Simulation summary

Task: estimate the HSE06 result for an Ir dopant on an Al site in wurtzite AlN (charge -1, spin 3/2, about C3v symmetry, nucleus: Ir with 4 N at 2.10 to 2.14 Å, part of the defect and with the most spin) (remark: transition-metal guests' couplings missed their lab check; much of the isotropic part may be the PAW potential's error; the PAW potential made test molecules' isotropic parts too large; the orbital term is left out, and may be large; the isotropic part lacks core polarization; in a test radical the isotropic part was over 25% off the all-electron value).
Answer: smallest-magnitude principal value of the ¹⁹³Ir hyperfine tensor -56.4 MHz, principal value of A(¹⁹³Ir) of intermediate magnitude -60.5 MHz and largest-magnitude principal value of the ¹⁹³Ir hyperfine tensor -60.5 MHz